Calculated properties

Within r²SCAN+rVV10, the reaction Al(py)* + 3 F* → Al vacancy + AlF3(py)(g) (py = pyridine) at a top Al atom (originally bonded to 3 F and 3 O) on (0001) surface of fluorinated α-Al₂O₃, 10.2 F atoms/nm² (1.37 nm² cell of a rebuilt version of the surface) (remark: not checked against measurements; a state may be metastable; the starting site has a lower form; the surface has many rebuilt forms, and lower ones may exist) is found to have a desorption energy of the volatile etch product of 5.20 eV.